[r2SCAN+U] triclinic Mo13O33 (P1): formation energy per atom = -1.9 eV per atom
[r2SCAN+rVV10] orthorhombic K2HfSe3 (Cmc21): formation energy per atom = -1.6 eV per atom
[r2SCAN] Cd2GeS4 (I-42m): formation energy per atom = -0.6 eV per atom
[r2SCAN+rVV10] hexagonal SrCu2Ga3 (P6/mmm): formation energy per atom = -0.3 eV per atom
[r2SCAN+rVV10] CsNa2AuS2 (Pnnm): formation energy per atom = -1.0 eV per atom
[r2SCANh] monoclinic In17GaAl18P36 (Pm): formation energy per atom = -0.6 eV per atom
[r2SCAN] tetragonal SrTaRh2 (P4/mmm): formation energy per atom = -0.4 eV per atom
[r2SCAN] FeSc17Ir6O36 (P1): formation energy per atom = -2.9 eV per atom
[r2SCAN] monoclinic Hf2GaGe (P21/m): formation energy per atom = -0.7 eV per atom
[r2SCAN+rVV10] orthorhombic ZrNb2C (Cmmm): formation energy per atom = -0.4 eV per atom
[r2SCAN] Fe7Pt6 (R-3m): formation energy per atom = -0.2 eV per atom
[LDA] Ta4Nb2C5 (C2/m): formation energy per atom = -0.7 eV per atom
[r2SCAN+U] triclinic LiMnSi2O6 (P-1): formation energy per atom = -2.7 eV per atom
[r2SCAN] monoclinic PdBe16Sn8Ge7As32 (P2): formation energy per atom = -0.2 eV per atom
[r2SCAN] triclinic CuMg7(O2)8 (P-1): formation energy per atom = -1.7 eV per atom
[r2SCAN] AuHf23N12 (Pmm2): formation energy per atom = -1.3 eV per atom